Simulation summary

With HSE06 hybrid DFT, we obtain for a two-dimensional crystal of ordered Hf0.5Ti0.5S2 a calculated E_gap of 1.33 eV.

With PBE+D3(BJ), we obtain for monoclinic W2Nb2S7Se [Pm] a calculated E_gap of 0.00 eV.